{"compound": "ScCl3 + GeH4 → ScHCl2 + GeH3Cl (gas-phase ligand exchange)", "method": "ωB97X-D3(BJ)", "d(Sc-Cl) for the reacting bond of reactant 1 [Å]": 2.27, "Mayer bond order (MBO) of the reactive Sc–Cl bond in the first reactant": 1.09, "Hirshfeld partial charge on the Sc atom of the first reactant [e]": 0.70, "reacting Ge-H bond distance in reactant 2 [Å]": 1.53, "Mayer bond order (MBO) of the reactive Ge–H bond in the second reactant": 0.96, "Hirshfeld charge of the germanium atom in the second reactant [e]": 0.24}